| Formula | Symmetry | System | Functional | Theoretical bandgap energy [eV] |
|---|---|---|---|---|
| Zn2GeSiN4 | P21 | - | HSE06@PBE | 4.36 |
| S5 Ta1 V1 | No. 107 | under an applied pressure of 3 GPa | DFT (LDA) | 0.00 |